Compound & Space group & System & Method & Remark & Surface energy γ [J/m2] \\
\hline
(0001)-oriented Au$_{2}$Ta$_{2}$TiC$_{2}$ surface & R$\bar{3}$m & - & r2SCAN & - & 1.29 \\
Ca2Ni3O8 & C2/m & (110) surface, no spin & r2SCAN+U+rVV10 & - & 1.61 \\
ZnSc2Se4 & Pnma & (101) surface & r2SCAN & - & 0.52 \\
(221)-oriented TiLi$_{4}$O$_{4}$ surface & Cmcm & - & r2SCAN & - & 0.77 \\
(10$\bar{1}$2)-oriented CoTbP surface & P6$_{3}$/mmc & NM calculation & r2SCAN & - & 1.43 \\
(11$\bar{2}$)-oriented Hg$_{10}$GeTcSe$_{4}$S$_{8}$ surface & P1 & - & r2SCAN+rVV10 & perhaps lowered by a distortion & 0.24 \\
(11$\bar{2}$2)-oriented Ga$_{16}$Y$_{7}$Sb surface & P6/mmm & - & r2SCAN & - & 1.01 \\
(120)-oriented wurtzite-derived CdGeN$_{2}$ surface & - & - & r2SCAN & - & 1.63 \\
(121)-oriented InCuCo$_{2}$Hf$_{3}$Sb$_{2}$ surface & Imm2 & NM calculation & r2SCAN & may be polar & 2.00 \\
(0001)-oriented ZrInCuSe$_{2}$S surface & P$\bar{3}$m1 & - & r2SCAN+rVV10 & - & 0.16 \\
(110)-oriented B2 CoFe surface & Pm$\bar{3}$m & - & r2SCAN & - & 2.67 \\
CrVO4-type GaPO4 & Cmcm & (112) surface & r2SCAN & - & 0.58 \\
PbCdBr4 & P212121 & (100) surface & r2SCAN+rVV10 & - & 0.21 \\
(111)-oriented η-Co$_{3}$W$_{3}$C surface & - & - & r2SCAN & - & 2.67 \\
Ti12Pt2Au4C9 & C2/m & (001) surface & r2SCAN & - & 0.86 \\
(0001)-oriented Ta$_{2}$ScCsS$_{6}$ surface & P6$_{3}$/mcm & - & r2SCAN & - & 0.18 \\